Simulation summary

Q: What does DFT-r2SCAN give for the barium platinum oxide Ba4PtO6 (R-3c)?
A: The volumetric mass density is 7.25 g/cm³, the E_compound − E_competing phases is -27 meV/atom and the atomisation energy per atom is 5.17 eV/atom.